r²SCAN predicts that Nb2PuO8 [#12] has a volume of 12.5 Å³/atom.
r²SCAN gives Cu4YCa [#44] (remark: metallic, and in good metals electrons carry most of the heat) a bulk over shear modulus of 2.92, a longitudinal sound speed of 4.28 km/s, a transverse sound speed of 2.08 km/s, a mean sound speed of 2.33 km/s, a Debye temperature of 266 K and a minimum lattice thermal conductivity of 0.69 W/(m K).
r²SCAN gives FeTbSi [#129] a shear modulus of 48.5 GPa, a Young's modulus of 124 GPa, a Poisson ratio of 0.28, a density of 7.37 g/cm³, a hydrostatic bulk modulus of 93.1 GPa and a universal anisotropy index of 0.64.
r2SCAN+rVV10 gives Cs2CdI2Cl2 [I4/mmm] an energy above hull of 0.0 meV/atom, a cohesive energy of 2.90 eV/atom, a density of 4.40 g/cm³ and a formation energy with spin-orbit coupling of -1.692 eV/atom.